Simulation summary

We ran r2SCAN on the 197Au Mössbauer spectrum of Au1 Ge1 S1 (Amm2) and found that its quadrupole splitting (Au) is 2.64 mm/s, its field gradient Vzz (Au) is 24.9 ×10²¹ V/m² and its field gradient's asymmetry (Au) is 0.03.
We ran r²SCAN+rVV10 on the 197Au Mössbauer spectrum of Sr6AuP2N (P21/c) and found that its quadrupole splitting (Au) is -5.86 mm/s, its field gradient Vzz (Au) is -54.9 ×10²¹ V/m² and its field gradient's asymmetry (Au) is 0.19.
When the 197Au Mössbauer spectrum of As1 Au1 Cu2 S4 (I-42m) is calculated with r2SCAN, the quadrupole splitting (Au) is 1.32 mm/s, the field gradient Vzz (Au) is 12.5 ×10²¹ V/m² and the field gradient's asymmetry (Au) is 0.00.
When the 197Au Mössbauer spectrum of Ag2 Au2 In1 (C2/c) is calculated with r2SCAN, the quadrupole splitting (Au) is -0.60 mm/s, the field gradient Vzz (Au) is -4.97 ×10²¹ V/m² and the field gradient's asymmetry (Au) is 0.95.
When the 193Ir Mössbauer spectrum of Cs1 F6 Ir1 Rb2 (Pmmn) is calculated with r2SCAN, the quadrupole splitting (Ir) is 0.12 mm/s, the field gradient Vzz (Ir) is 0.74 ×10²¹ V/m² and the field gradient's asymmetry (Ir) is 0.20.
When the 193Ir Mössbauer spectrum of Cs4 Ir1 O4 (C2/m) is calculated with r2SCAN, the quadrupole splitting (Ir) is 8.17 mm/s, the field gradient Vzz (Ir) is 53.0 ×10²¹ V/m² and the field gradient's asymmetry (Ir) is 0.00.
When the 197Au Mössbauer spectrum of RbAu(N3)4 (C2/c) is calculated with r2SCAN, the quadrupole splitting (Au) is 1.97 mm/s, the field gradient Vzz (Au) is 18.6 ×10²¹ V/m² and the field gradient's asymmetry (Au) is 0.06.
We ran r2SCAN on the 197Au Mössbauer spectrum of Au1 Mg4 Pt2 (R-3m) and found that its quadrupole splitting (Au) is 0.23 mm/s, its field gradient Vzz (Au) is 2.19 ×10²¹ V/m² and its field gradient's asymmetry (Au) is 0.00.
When the 197Au Mössbauer spectrum of Au1 In2 Pd1 (P-3m1) is calculated with r2SCAN, the quadrupole splitting (Au) is -3.51 mm/s, the field gradient Vzz (Au) is -33.1 ×10²¹ V/m² and the field gradient's asymmetry (Au) is 0.00.
We ran r2SCAN on the 193Ir Mössbauer spectrum of Co1 Ir1 Mo2 (Pmm2) and found that its quadrupole splitting (Ir) is -0.81 mm/s, its field gradient Vzz (Ir) is -4.90 ×10²¹ V/m² and its field gradient's asymmetry (Ir) is 0.67.
We ran r2SCAN on the 197Au Mössbauer spectrum of Au2 Ca5 Ge2 (Cmce) and found that its quadrupole splitting (Au) is -0.77 mm/s, its field gradient Vzz (Au) is -6.57 ×10²¹ V/m² and its field gradient's asymmetry (Au) is 0.82.
We ran r2SCAN on the 197Au Mössbauer spectrum of LaAgAu2 (Pmmn) and found that its quadrupole splitting (Au) is 1.46 mm/s, its field gradient Vzz (Au) is 12.6 ×10²¹ V/m² and its field gradient's asymmetry (Au) is 0.76.
When the 197Au Mössbauer spectrum of Au2 Ir1 Sc3 (P4/mmm) is calculated with r2SCAN, the quadrupole splitting (Au) is -0.10 mm/s, the field gradient Vzz (Au) is -0.93 ×10²¹ V/m² and the field gradient's asymmetry (Au) is 0.00.
We ran r2SCAN on the 193Ir Mössbauer spectrum of Ir2HfAl (P4/mmm) and found that its quadrupole splitting (Ir) is -0.65 mm/s, its field gradient Vzz (Ir) is -4.23 ×10²¹ V/m² and its field gradient's asymmetry (Ir) is 0.00.
We ran r²SCAN+rVV10 on the 197Au Mössbauer spectrum of Au1 La2 Te4 (P2<sub>1</sub>/m) and found that its quadrupole splitting (Au) is 1.75 mm/s, its field gradient Vzz (Au) is 16.1 ×10²¹ V/m² and its field gradient's asymmetry (Au) is 0.41.
We ran r2SCAN on the 197Au Mössbauer spectrum of Ag2 Au1 Mg8 (C2/m) and found that its quadrupole splitting (Au) is 1.17 mm/s, its field gradient Vzz (Au) is 10.0 ×10²¹ V/m² and its field gradient's asymmetry (Au) is 0.80.
We ran r2SCAN on the 197Au Mössbauer spectrum of La2AuGaAl6 (P4mm) and found that its quadrupole splitting (Au) is 0.03 mm/s.
When the 197Au Mössbauer spectrum of Ag4 Au1 Sb1 (Pm) is calculated with r2SCAN, the quadrupole splitting (Au) is -0.07 mm/s.
When the 197Au Mössbauer spectrum of Au1 Cu1 Sb3 (P-6c2) is calculated with r2SCAN, the quadrupole splitting (Au) is -1.48 mm/s, the field gradient Vzz (Au) is -13.9 ×10²¹ V/m² and the field gradient's asymmetry (Au) is 0.00.
When the 197Au Mössbauer spectrum of Au1 Sb1 Yb1 (P6<sub>3</sub>mc) is calculated with r2SCAN, the quadrupole splitting (Au) is 1.18 mm/s, the field gradient Vzz (Au) is 11.1 ×10²¹ V/m² and the field gradient's asymmetry (Au) is 0.00.
We ran r²SCAN+rVV10 on the 193Ir Mössbauer spectrum of Bi1 Br6 Ir1 (C2) and found that its quadrupole splitting (Ir) is 0.39 mm/s, its field gradient Vzz (Ir) is 2.17 ×10²¹ V/m² and its field gradient's asymmetry (Ir) is 0.99.
We ran r²SCAN+rVV10 on the 193Ir Mössbauer spectrum of Ca1 Ir1 Sr1 Zn1 (R3m) and found that its quadrupole splitting (Ir) is 1.99 mm/s, its field gradient Vzz (Ir) is 12.9 ×10²¹ V/m² and its field gradient's asymmetry (Ir) is 0.00.
When the 193Ir Mössbauer spectrum of Ir2 La3 Pd1 Sn3 (P-62m) is calculated with r2SCAN, the quadrupole splitting (Ir) is 6.48 mm/s, the field gradient Vzz (Ir) is 42.0 ×10²¹ V/m² and the field gradient's asymmetry (Ir) is 0.00.
When the 197Au Mössbauer spectrum of Au1 Br6 In1 Rb2 (P1) is calculated with r²SCAN+rVV10, the quadrupole splitting (Au) is -3.89 mm/s, the field gradient Vzz (Au) is -36.4 ×10²¹ V/m² and the field gradient's asymmetry (Au) is 0.23.
We ran r2SCAN on the 193Ir Mössbauer spectrum of Ir1 O7 Pr3 (Cmcm) and found that its quadrupole splitting (Ir) is -5.40 mm/s, its field gradient Vzz (Ir) is -31.0 ×10²¹ V/m² and its field gradient's asymmetry (Ir) is 0.91.
We ran r2SCAN on the 197Au Mössbauer spectrum of Al1 Au2 Ni1 O6 (C2/c) and found that its quadrupole splitting (Au) is 1.43 mm/s, its field gradient Vzz (Au) is 12.4 ×10²¹ V/m² and its field gradient's asymmetry (Au) is 0.74.
When the 197Au Mössbauer spectrum of Y2RhAuAl4 (Amm2) is calculated with r2SCAN, the quadrupole splitting (Au) is 1.79 mm/s, the field gradient Vzz (Au) is 16.7 ×10²¹ V/m² and the field gradient's asymmetry (Au) is 0.21.
When the 197Au Mössbauer spectrum of Au1 Ga4 Y5 (P4/mmm) is calculated with r2SCAN, the quadrupole splitting (Au) is -0.05 mm/s.
When the 197Au Mössbauer spectrum of Au1 Pd6 V2 (C2/m) is calculated with r2SCAN, the quadrupole splitting (Au) is -1.81 mm/s, the field gradient Vzz (Au) is -16.8 ×10²¹ V/m² and the field gradient's asymmetry (Au) is 0.29.
We ran r2SCAN on the 197Au Mössbauer spectrum of Au1 Nb6 Pd1 (Cmmm) and found that its quadrupole splitting (Au) is 0.58 mm/s, its field gradient Vzz (Au) is 5.31 ×10²¹ V/m² and its field gradient's asymmetry (Au) is 0.47.
When the 193Ir Mössbauer spectrum of Ir1 La8 Pt2 (C2/m) is calculated with r2SCAN, the quadrupole splitting (Ir) is -2.70 mm/s, the field gradient Vzz (Ir) is -16.8 ×10²¹ V/m² and the field gradient's asymmetry (Ir) is 0.52.
We ran r2SCAN on the 197Au Mössbauer spectrum of Au1 Ca2 Pt1 (P2<sub>1</sub>/m) and found that its quadrupole splitting (Au) is 1.84 mm/s, its field gradient Vzz (Au) is 15.9 ×10²¹ V/m² and its field gradient's asymmetry (Au) is 0.75.